DFT results

SnGeSTe (Pm), -1.5% uniaxial strain along [010] by hybrid DFT (HSE06) => mean electron mass 0.29 electron masses
In$_{6}$MoO$_{12}$ (No. 148) by hybrid DFT (HSE06) => theoretical smallest direct gap 3.695 eV